- CrTl$_{2}$NaCl$_{6}$ (10$\bar{1}$0) (space group P$\bar{3}$m1), film thickness 11.9 Å: DFT-r2SCAN magnetic moment per atom 0.30 μB/atom
- Cr$_{2}$ReO$_{6}$ (101) (space group P4$_{2}$/mnm), film thickness 8.0 Å: vdW-DF-C09 magnetic moment per atom 0.78 μB/atom
- TbH$_{2}$O$_{2}$Cl (010) (space group P2$_{1}$/m), film thickness 3.6 Å: HSE03 (remark: not the ground state) magnetic moment per atom 1.00 μB/atom
- WTa$_{2}$, (001)-oriented slab, about 10 Å thick, with vanadium in place of the outermost tantalum: DFT-HSE06 magnetic moment per atom 0.46 μB/atom